At the r2SCAN+rVV10 level, GaGeBi2 (P-3m1, #164) shows a density of 7.26 g/cm³, a formation energy ΔEcp relative to the most competing phases of 202 meV atom⁻¹, a cohesive energy (E_coh) of 2.84 eV per atom and a D(EF) of 0.24 per eV per atom.
At the r2SCAN level, CuTaO3 (C2/m, #12) shows a density of 6.45 g/cm³, a formation energy ΔEcp relative to the most competing phases of 92 meV atom⁻¹ and a cohesive energy (E_coh) of 6.30 eV per atom.
According to r2SCAN+rVV10, Bi2Sb3P3 (P-1, #2) has a density of 6.37 g/cm³, a cohesive energy (E_coh) of 2.99 eV per atom and a D(EF) of 0.083 per eV per atom.
According to r2SCAN+rVV10, MgZr2SnO6 (P-1, #2) has a density of 5.53 g/cm³, a formation energy ΔEcp relative to the most competing phases of 68 meV atom⁻¹ and a cohesive energy (E_coh) of 6.55 eV per atom.
According to r2SCAN, Mg2Sc2O5 (P2/m, #10) has a density of 3.56 g/cm³, a formation energy ΔEcp relative to the most competing phases of 64 meV atom⁻¹ and a cohesive energy (E_coh) of 6.25 eV per atom.
According to r2SCAN+U, NiScRhO5 (P21/c, #14) has a density of 5.46 g/cm³, a formation energy ΔEcp relative to the most competing phases of 96 meV atom⁻¹ and a D(EF) of 0.11 per eV per atom.
According to r2SCAN+rVV10, SrGa2BiAs (C2/m, #12) has a density of 6.18 g/cm³, a cohesive energy (E_coh) of 3.28 eV per atom and a D(EF) of 0.02 per eV per atom.
According to r2SCAN, Ga2ZrO3 (P21/m) has a density of 5.33 g/cm³, a formation energy ΔEcp relative to the most competing phases of 175 meV atom⁻¹, a cohesive energy (E_coh) of 5.60 eV per atom and a D(EF) of 0.07 per eV per atom.
According to r2SCAN+rVV10, NiPtS2 (P41) has a density of 8.42 g/cm³, a formation energy ΔEcp relative to the most competing phases of 20 meV atom⁻¹ and a cohesive energy (E_coh) of 4.79 eV per atom.
At the r2SCAN+rVV10 level, GeSb2Se5 (P21/c, #14) shows a density of 5.22 g/cm³ and a cohesive energy (E_coh) of 3.17 eV per atom.
According to r2SCAN, MgGa2GeN4 (Pc, #7) has a density of 5.26 g/cm³, a formation energy ΔEcp relative to the most competing phases of 7 meV atom⁻¹ and a cohesive energy (E_coh) of 4.49 eV per atom.
At the r2SCAN level, Ca2MnRuO6 (P21/c, #14) shows a density of 5.05 g/cm³, a formation energy ΔEcp relative to the most competing phases of -1 meV atom⁻¹, a cohesive energy (E_coh) of 5.43 eV per atom and a D(EF) of 0.17 per eV per atom.
At the r2SCAN+rVV10 level, BiCu3SnS4 (Cm, #8) shows a density of 5.74 g/cm³, a formation energy ΔEcp relative to the most competing phases of 29 meV atom⁻¹, a cohesive energy (E_coh) of 3.77 eV per atom and a D(EF) of 0.46 per eV per atom.
At the r2SCAN level, Sr2Ga3Si4 (C2/m, #12) shows a density of 4.05 g/cm³, a formation energy ΔEcp relative to the most competing phases of 72 meV atom⁻¹, a cohesive energy (E_coh) of 3.75 eV per atom and a D(EF) of 0.16 per eV per atom.
According to r2SCAN, Ga2AlB3 (P-1, #2) has a density of 4.34 g/cm³, a formation energy ΔEcp relative to the most competing phases of 96 meV atom⁻¹, a cohesive energy (E_coh) of 4.58 eV per atom and a D(EF) of 0.19 per eV per atom.
According to r2SCAN, GeRuO4 (I41md, #109) has a density of 6.60 g/cm³, a formation energy ΔEcp relative to the most competing phases of 5 meV atom⁻¹ and a cohesive energy (E_coh) of 5.09 eV per atom.
According to r2SCAN+rVV10, PtGaTaTe5 (P-3m1, #164) has a density of 8.09 g/cm³, a formation energy ΔEcp relative to the most competing phases of 61 meV atom⁻¹, a cohesive energy (E_coh) of 4.12 eV per atom and a D(EF) of 0.27 per eV per atom.
At the HSE06 level, Mn2GaAl(AsO4)4 (C2, #5) shows a density of 3.41 g/cm³ and a formation energy ΔEcp relative to the most competing phases of 50 meV atom⁻¹.
At the r2SCAN+U level, CaLuV2O6 (P21, #4) shows a density of 6.32 g/cm³ and a formation energy ΔEcp relative to the most competing phases of -4 meV atom⁻¹.
At the r2SCAN level, BaN2 (P42/mnm, #136) shows a density of 4.57 g/cm³ and a cohesive energy (E_coh) of 4.49 eV per atom.
According to r2SCAN+rVV10, MgCr2ZrTe5 (P3m1, #156) has a density of 5.97 g/cm³, a formation energy ΔEcp relative to the most competing phases of 35 meV atom⁻¹ and a cohesive energy (E_coh) of 3.81 eV per atom.
According to r2SCAN, Cu2ZnO4 (I41/a) has a density of 6.30 g/cm³, a formation energy ΔEcp relative to the most competing phases of 71 meV atom⁻¹ and a cohesive energy (E_coh) of 3.81 eV per atom.
According to r2SCAN+U, MnVO4 (I41md, #109) has a density of 4.91 g/cm³.
According to r2SCAN+U, NaMnO2 (I41/amd, #141) has a density of 4.29 g/cm³. In experiments on NaMnO2 (β, Pmmn), the density is 4.2 g/cm³.
According to r2SCAN, BiNbO4 (Cc) has a density of 5.10 g/cm³ and a cohesive energy (E_coh) of 5.53 eV per atom. In the lab, BiNbO4 (phase not stated) shows a density of 7.297 g/cm³ (from XRD lattice parameters).
According to r2SCAN+rVV10, Mg5SiP2 (C2/c, #15) has a density of 2.04 g/cm³, a formation energy ΔEcp relative to the most competing phases of 31 meV atom⁻¹ and a cohesive energy (E_coh) of 3.18 eV per atom.
According to r2SCAN, Ti3NbAs2 (Pmc21) has a density of 6.66 g/cm³, a cohesive energy (E_coh) of 5.26 eV per atom and a D(EF) of 0.427 per eV per atom.
At the r2SCAN+rVV10 level, Y2ZrGeSe6 (Cm, #8) shows a density of 5.09 g/cm³, a formation energy ΔEcp relative to the most competing phases of 61 meV atom⁻¹, a cohesive energy (E_coh) of 5.05 eV per atom and a D(EF) of 0.07 per eV per atom.
At the r2SCAN level, Ge3WN6 (R-3m) shows a density of 6.85 g/cm³, a formation energy ΔEcp relative to the most competing phases of 218 meV atom⁻¹ and a cohesive energy (E_coh) of 4.87 eV per atom.
According to r2SCAN+rVV10, ZnAl2GeSe6 (P21212) has a density of 4.51 g/cm³, a formation energy ΔEcp relative to the most competing phases of 15 meV atom⁻¹ and a cohesive energy (E_coh) of 3.70 eV per atom.
At the r2SCAN level, SrY2O4 (P-6, #174) shows a density of 5.31 g/cm³, a formation energy ΔEcp relative to the most competing phases of 44 meV atom⁻¹ and a cohesive energy (E_coh) of 6.64 eV per atom. When SrY2O4 (Pnma) is measured, the density is 5.28 g/cm³ (polycrystal, 298 K, 98.8% dense, geometric measurement).
According to r2SCAN, PtGe3 (Pm-3m, #221) has a density of 9.35 g/cm³, a formation energy ΔEcp relative to the most competing phases of 325 meV atom⁻¹, a cohesive energy (E_coh) of 4.26 eV per atom and a D(EF) of 0.32 per eV per atom.